Simulation summary

We ran r2SCAN on trigonal In3PAs2 (P-3m1) (remark: doubtful) and found that its density of states within about 0.2 eV of the Fermi energy is 0.463 states/eV per atom. When monoclinic Hf3SSe3Te2 (Cm) is calculated with rev-vdW-DF2, the density of states within about 0.2 eV of the Fermi energy is 0.137 states/eV per atom. We ran BEEF-vdW on ScAuLiAl (F-43m) and found that its V/N is 16.8 Å^3/atom. When cubic Pt3O4 (Pm-3n) (under uniaxial strain of -1.5% in the [001] direction) is calculated with HSE06 (remark: doubtful), the density of states within about 0.4 eV of the Fermi energy is 0.295 states/eV per atom. When rhombohedral Co7Mo6 (R-3m) is calculated with HSE06, the computed E_g is 0.00 eV. When Mg6Cd2Zn4Te3Se9 (Pm) (on the lattice of Mg6Cd2Zn4Te3S9) is calculated with r2SCAN, the median photon energy of the optical transitions is 5.925 eV. We ran PET-OMat-S (machine-learned potential) on monoclinic Ti2RuBi3O9 (C2/m) (remark: without LO-TO splitting) and found that its maximum zone-center phonon frequency (no LO-TO splitting) is 646 cm^-1. We ran LDA on InGaSSe (Pmn21) (+2% biaxial strain in the (001) plane) (remark: doubtful: it relaxed to a cell whose proportions differ from the given one's by over 8%) and found that its effective mass of electrons is 0.22 m_0. We ran HSE06 on orthorhombic Zn3IrHf4 (Pmmm) (remark: without LO-TO splitting) and found that its maximum zone-center phonon frequency (no LO-TO splitting) is 211 cm^-1. When trigonal AlGaN2 (P3m1) (P3m1 ordering, 12% unlike pairs) is calculated with PET-OMAD-S (machine-learned potential), the energy difference ΔE with respect to the P3m1 arrangement having 25% dissimilar-atom pairs is -0.113 meV atom⁻¹. We ran rVV10 on monoclinic NbZrSe3Te (Pm) ((001) biaxial strain, ε_∥ = +3%, ε_⊥ = 0) and found that its computed E_g is 0.00 eV. When monoclinic CrSbS2 (C2/m) is calculated with PBEsol (remark: doubtful: it relaxed to a cell whose proportions differ from the given one's by over 8%), the bulk modulus B is 79 GPa. When hexagonal LiSrP (P63/mmc) is calculated with DD-RSH-CAM, the computed minimum direct band gap is 2.209 eV. We ran PET-OMat-S (machine-learned potential) on rhombohedral In2ScKBr6 (R3) (P = 6 GPa) and found that its V/N is 28.1 Å^3/atom. When Ca2ZrS2Se2 (I4/mmm) is calculated with PBEsol, the computed E_g is 0.00 eV. We ran r2SCAN on TiMoTaO6 (P-31c) (+3% uniaxial strain along [11-20], other dimensions held) and found that its largest on-site spin moment is 2.448 μ_B, its strain energy is 11.49 meV atom⁻¹ and its axial stress under uniaxial loading (tensile positive) is 11.18 GPa. When MnSTe (F-43m) is calculated with PET-OMat-S (machine-learned potential), the arithmetic mean of the Voigt and Reuss shear moduli is 31.20 GPa, the E_Hill is 78.30 GPa, the C11 is 89.24 GPa, the C12 is 35.24 GPa, the C44 is 34.35 GPa and the Poisson's ratio (Voigt–Reuss–Hill average) is 0.255. We ran HSE06 on monoclinic BeCd5S3Te3 (Cm) and found that its computed minimum direct band gap is 1.667 eV. When orthorhombic GaScGe (Cmcm) is calculated with SOGGA, the density of states within about 0.2 eV of the Fermi energy is 0.345 states/eV per atom. When monoclinic MnTiO4 (P21/c) is calculated with PBEsol, the net magnetic moment μ is 0.00 μ_B/atom. We ran r2SCAN+SOC on trigonal BeCaSbH (P3m1) and found that its V/N is 17.4 Å^3/atom. We ran HSE06 on PtFe4Ni3 (C2) and found that its density of states within about 0.2 eV of the Fermi energy is 0.311 states/eV per atom, its spin polarization near E_F is -38.88 % and its largest on-site spin moment is 3.308 μ_B. We ran N12 on orthorhombic Ca3SiO (Pnma) (ε_biax = +0.5% in the (010) plane) (remark: doubtful) and found that its strain energy is 0.263 meV atom⁻¹ and its mean in-plane normal stress in the tension-positive convention is 0.762 GPa. We ran PET-OMat-S (machine-learned potential) on orthorhombic Ni2PdIrMn4 (Cmmm) (P = 10 GPa) and found that its V/N is 11.4 Å^3/atom.